compound; symmetry; case; theory; remark; isotropic hyperfine parameter a for ²⁷Al [MHz]; ²⁷Al anisotropic hyperfine constant b (A∥ = a + 2b) [MHz]
aluminium nitride (AlN); -; substitutional Hf impurity at the Al site paired with a substitutional S impurity at the N site (Hf(Al)–S(N)), charge 0, spin 1, about C3v symmetry, nucleus: Al with 4 N at 1.86 to 1.96 Å, 2.78 Å from the atom with the most spin, mean of 3 alike; HSE06; the isotropic part lacks core polarization; 4.60; 0.44
alpha-Al2O3; R-3c; Ru on Al's site, charge +1, spin 1, about C1 symmetry, nucleus: Al with 6 O at 1.83 to 2.00 Å, 2.85 Å from the atom with the most spin; DD-PBE0 on HSE06 geometries; the isotropic part lacks core polarization; 4.24; 0.92